## MgCdTe2 [R3m], -3% biaxial strain in the (0001) plane, other dimensions held
DFT-PBEsol results
average distance from each atom to its closest neighbor: 2.738 Å
shortest Te–neighbor distance in the first coordination shell: 2.727 Å
first-shell Te bond distance (max.): 2.764 Å